{"compound": "triclinic C₁₅H₁₃FN₂S", "space_group": "P-1", "method": "r²SCAN+rVV10", "shortest C–H distance [Å]": 1.08, "shortest C–N distance [Å]": 1.33, "shortest C–F distance [Å]": 1.35, "minimum C–C interatomic distance [Å]": 1.37, "shortest C–S distance [Å]": 1.73}